Simulation summary

formula; symmetry; functional; net magnetization [Bohr magnetons per atom]
SrNiGa2Ge; I4mm; r2SCAN; 0.00
Zn4In8Se15S; R3m; r2SCAN; 0.00
Ga32As8P23N; I222; r2SCANh; 0.00
Cu2HgSiSe2S2; C2; r2SCAN+rVV10; 0.00
Li2YBiTe; R-3m; r2SCAN+D4; 0.00
lithium nickel vanadate; Pnma; r2SCAN+U; 0.00
AcNiC2; Cc; r2SCAN; 0.00
Cs4PtSn9; I4mm; r2SCAN+rVV10; 0.00
Hf8C2O; C2/m; r2SCAN; 0.00
CuAsTe; P213; r2SCAN; 0.00
Ba2SrTi2O7; P4/nmm; r2SCAN; 0.00
Hf8In2Al2N5; P-3m1; r2SCAN; 0.00